GeRh<sub>4</sub>TiZn<sub>2</sub> (P4/mmm) by r2SCAN → modulus of rigidity (G) 77.1 GPa, Young's modulus of elasticity 207 GPa, lateral contraction ratio ν 0.34, mass per unit volume 10.1 g/cm³, bulk modulus (K) 214 GPa, universal anisotropy index (5G_V/G<sub>R</sub> + K<sub>V</sub>/K<sub>R</sub> − 6) 0.61
CuMn<sub>2</sub>Pd<sub>5</sub> (I4/mmm) by r2SCAN → modulus of rigidity (G) 61.4 GPa, Young's modulus of elasticity 163 GPa, lateral contraction ratio ν 0.33, mass per unit volume 10.2 g/cm³, bulk modulus (K) 161 GPa, universal anisotropy index (5G_V/G<sub>R</sub> + K<sub>V</sub>/K<sub>R</sub> − 6) 1.3